Simulation summary

Q: What does transition-state theory with Eckart tunneling on PBE0-D3(BJ)//ωB97X-D3(BJ) give for the gas-phase protolysis AlH(CH3)2 + H2 → AlH2(CH3) + CH4 (remark: the same calculation in ωB97M-V missed its lab check on rates)?
A: The log10 of the rate constant in cm³ molecule⁻¹ s⁻¹ (100 °C, high-pressure limit) is -25.0, the log10 of the rate constant in cm³ molecule⁻¹ s⁻¹ (200 °C, high-pressure limit) is -22.4, the log10 of the rate constant in cm³ molecule⁻¹ s⁻¹ (300 °C, high-pressure limit) is -20.6 and the log10 of the rate constant in cm³ molecule⁻¹ s⁻¹ (400 °C, high-pressure limit) is -19.3.

Task: estimate the r2SCAN+rVV10 result for the reaction Si-C + CH3OH → Si-OCH3 + H-C of one molecule with one Si-C bond in amorphous SiOCN network in which 11% of the atoms are hydrogen (simulation cell Si40O40N18C10H14) (min. found across such bonds) (remark: barely checked against measurements; the glass is a bond-switching model; probably about 0.2 eV too low, to judge by coupled cluster on molecules).
Answer: transition-state energy (relative to the free gas and the empty glass) 0.37 eV

Task: estimate the hybrid DFT (HSE06) result for an O vacancy near the interface of SiO2 on the polar faces of 4H-SiC (model 3) (3.8 Å into the amorphous SiO2 from interface 1, the Si face, (0001), of 4H-SiC against SiO2, at a site bonded to 2 Si) (remark: one site in one model; the carrier is trapped on other atoms nearby; its rebonding leaves an atom further out short of a bond).
Answer: net spin moment (charge state +1) 1 μB, shortest distance across the vacancy, Si-Si (charge state +1) 5.28 Å and largest Hirshfeld spin of one atom, on Si (charge state +1) 0.58 μB

Q: What does r2SCAN+rVV10 give for tin disulfide (space group #164) (1T, (0001)[1-100] shear deformation, relaxed-stress conditions for all other components) (remark: the indices depend on the axes' setting, which may be turned 180° about c from the usual one)?
A: The distance between the Sn-S neighbours that the load stretches most (at 0% shear strain) is 2.572 Å, the distance between the Sn-S neighbours that the load stretches most (at 1.4% shear strain) is 2.574 Å, the distance between the Sn-S neighbours that the load stretches most (at 3.5% shear strain) is 2.577 Å, the distance between the Sn-S neighbours that the load stretches most (at 5.2% shear strain) is 2.578 Å, the distance between the Sn-S neighbours that the load stretches most (at 6.1% shear strain) is 2.579 Å and the distance between the Sn-S neighbours that the load stretches most (at 7% shear strain) is 2.578 Å.